First-principles data

Calculations on monoclinic NiRh3Se8 (C2/m) with r2SCAN+rVV10 yield an imaginary part of the interband dielectric function at 3 eV of 14 and an imaginary part of the interband dielectric function at 5 eV of 5.6.